| Crystal | Space group | Theory | Remark | Mixing enthalpy with respect to C2/m FrAg2CuTe2 and C2/m FrAg2CuS2 [meV/atom] |
|---|---|---|---|---|
| monoclinic Fr2Ag4Cu2Te3S | #8 | LAK | doubtful: it includes the strain energy of another functional's geometry | 4.980 |